DFT results

With r²SCAN+rVV10, we obtain for W$_2$C(111) (Pbcn) with a La(0001) (P6$_3$/mmc) overlayer a work of separation of 3.45 J/m², a shortest distance across of 2.54 Å and a contact potential of -1.06 eV. With r²SCAN+rVV10, we obtain for NaF(100) (Fm$\bar{3}$m) with a GeAsSe(001) (Pnna) overlayer a work of separation of 0.199 J/m², a shortest distance across of 3.10 Å and an interface dipole of 0.252 eV. Calculations on GaAs(110) (F$\bar{4}$3m) on top of Sr$_3$Ti$_2$O$_7$(001) (I4/mmm), fit 2 with r²SCAN+rVV10 with HSE06 band edges yield a valence offset (film less substrate) of 2.66 eV and a conduction offset (film less substrate) of 0.513 eV. With r²SCAN+rVV10 with HSE06 band edges, we obtain for Nb$_2$O$_5$(100) (C2/c) on top of SrSb$_2$O$_6$(10$\bar{1}$1) (P$\bar{3}$1m) a valence offset (film less substrate) of 0.432 eV and a conduction offset (film less substrate) of -0.316 eV. Calculations on P4/nmm AgLaOS(001) on R-3m MgCN2(01-12) with r²SCAN+rVV10 with HSE06 band edges yield a valence offset (film less substrate) of 1.08 eV and a conduction offset (film less substrate) of -1.55 eV. Calculations on the SnS/MoSSe vdW heterojunction with r²SCAN+rVV10 yield a binding energy of 19.4 meV/Å², a spacing of 3.41 Å and an interface dipole of -0.0603 eV. With r²SCAN+rVV10, we obtain for Al(110) (Fm$\bar{3}$m) with a Nb$_4$O$_5$(100) (P4$_2$/nmc) overlayer a work of separation of 2.94 J/m², a shortest distance across of 1.82 Å and a contact potential of -0.415 eV. With r²SCAN+rVV10, we obtain for P63/mmc BN(0001) on Pnnm RuP2(010) a work of separation of 0.337 J/m², a shortest distance across of 3.28 Å and an interface dipole of -0.387 eV. With r²SCAN+rVV10, we obtain for Si(110) (Fd$\bar{3}$m) with a ZrGeTe$_4$(010) (Cmc2$_1$) overlayer, fit 4 a work of separation of 0.563 J/m², a shortest distance across of 2.52 Å and an interface dipole of -0.401 eV. With r²SCAN+rVV10, we obtain for ScAlN$_2$(110) (Pmc2$_1$) [wurtzite (10-10)] with a C(110) (Fd$\bar{3}$m) overlayer, fit 2 a shortest distance across of 1.38 Å. With r2SCAN, we obtain for Sr$_2$ScO$_3$ (space group Immm) a mass that the first step takes up as Mg of 9.1 %. With r²SCAN+rVV10, we obtain for PrOI(001) (P4/nmm) with a Co(0001) (P6$_3$/mmc) overlayer, fit 2 a shortest distance across of 2.76 Å and an interface dipole of 1.44 eV. Calculations on the junction between Al$_{0.9375}$Ga$_{0.0625}$As$_{0.3125}$P$_{0.25}$Sb$_{0.4375}$ and Ge, strained to Cd$_{0.625}$Mg$_{0.375}$S (110) with HSE06 with spin–orbit coupling yield a hole barrier from the first layer into the second of -0.834 eV, a calculated first layer's gap of 1.40 eV and a calculated second layer's gap of 0.239 eV. With r²SCAN+rVV10, we obtain for Cr$_3$Si(111) (Pm$\bar{3}$n) with a Mg(0001) (P6$_3$/mmc) overlayer a work of separation of 2.80 J/m², a shortest distance across of 2.72 Å and a contact potential of -0.285 eV. With r²SCAN+rVV10, we obtain for R3m BaTiO3(11-20) on Pm-3m RbAu(110) a work of separation of 0.954 J/m², a shortest distance across of 2.77 Å and an interface dipole of 1.07 eV. Calculations on an Y(0001) coating on Ti$_2$N(101) with r²SCAN+rVV10 yield a work of separation of 2.74 J/m², a work of adhesion (at most twice the metal's surface energy) of 2.42 J/m², a contact angle of 0 degrees and a spacing of 2.04 Å. With r2SCAN, we obtain for AlSiCN (space group P3m1) a strain at the best match to Si(111) that keeps its symmetry of 7.0 %, a smallest cell that fits Si(111) within 2% of 154 Å², a strain at the best simple match to Si(111) that keeps its symmetry of 23.5 % and a strain at the best simple match to Si(111) of 23.5 %. With r²SCAN+rVV10, we obtain for SO2F2 (space group P41212) a work of adhesion to Ag(001) by r2SCAN+rVV10 of 0.21 J/m², an energy of the interface with Ag(001) by r2SCAN+rVV10 of 1.17 J/m² and a wetting ratio with Ag(001) by r2SCAN+rVV10 of 0.08. Calculations on SnO$_2$(110) (P4$_2$/mnm) with a Sr$_2$Nb$_2$O$_7$(010) (Cmc2$_1$) overlayer, fit 2 with r²SCAN+rVV10 yield a work of separation of 0.627 J/m², a shortest distance across of 2.13 Å and an interface dipole of -0.763 eV. Calculations on NiF$_2$(100) (P4$_2$/mnm) with a V$_3$B$_4$(001) (Immm) overlayer with r²SCAN+rVV10 yield a shortest distance across of 1.98 Å and an interface dipole of -1.65 eV. With r²SCAN+rVV10 with HSE06 band edges, we obtain for PtTeS on Mo0.5W0.5Se2 (remark: unreliable, as it has next to no gap) an electron barrier from the lower sheet into the upper of -1.43 eV. With r²SCAN+rVV10 with HSE06 band edges, we obtain for Fm-3m HfN(100) on P42/mnm TiO2(100) (remark: this method failed a lab check: a barrier's change between two metals on one substrate) an electron barrier of 0.474 eV and a hole barrier of 2.90 eV. Calculations on Ba6ZrS8 (space group Fm-3m) with r2SCAN yield a formation energy of -2.30 eV/atom. With r2SCAN, we obtain for rock-salt VC a bulk modulus of 323 GPa. With r²SCAN+rVV10, we obtain for HfSe$_3$(001) (P2$_1$/m) with a ZrCoBi(110) (F$\bar{4}$3m) overlayer a work of separation of 1.64 J/m², a shortest distance across of 2.32 Å and an interface dipole of -0.652 eV. With r²SCAN+rVV10, we obtain for YI$_3$(0001) (R$\bar{3}$) with a ZrO$_2$(111) (Fm$\bar{3}$m) overlayer a work of separation of 0.318 J/m², a shortest distance across of 3.15 Å and an interface dipole of 0.430 eV. With r²SCAN+rVV10 with HSE06 band edges, we obtain for a film of NbP(101) (I4$_1$md) on TaVO$_5$(010) (Pnma) (remark: this method failed a lab check: a barrier's change between two metals on one substrate) an electron barrier of 0.0181 eV and a hole barrier of 3.48 eV. Calculations on the SnSe$_2$/ZrNCl vdW heterojunction with HSE06 with r²SCAN's spin-orbit shift yield a calculated lower sheet's gap of 2.88 eV and a calculated upper sheet's gap of 1.45 eV. Calculations on a film of Ta$_2$C(0001) (P$\bar{3}$m1) on AlNbO$_4$(001) (C2/m) with r²SCAN+rVV10 with HSE06 band edges (remark: this method failed a lab check: a barrier's change between two metals on one substrate) yield an electron barrier of 0.741 eV and a hole barrier of 4.37 eV. Calculations on Ga$_2$O$_3$(0001) (R$\bar{3}$c) on top of MgO$_2$H$_2$(0001) (P$\bar{3}$m1) with r²SCAN+rVV10 with HSE06 band edges yield a valence offset (film less substrate) of 1.29 eV and a conduction offset (film less substrate) of -0.617 eV. Calculations on Fm-3m Al(110) on Pnma LaGaO3(100) with r²SCAN+rVV10 with HSE06 band edges (remark: this method failed a lab check: a barrier's change between two metals on one substrate) yield an electron barrier of 1.94 eV and a hole barrier of 3.56 eV. With r²SCAN+rVV10 with HSE06 band edges, we obtain for Cu$_3$NbSe$_4$(100) (P$\bar{4}$3m) on top of Nd$_2$S$_3$(100) (Pnma) (remark: 4f levels left out) a valence offset (film less substrate) of 0.904 eV and a conduction offset (film less substrate) of 1.62 eV.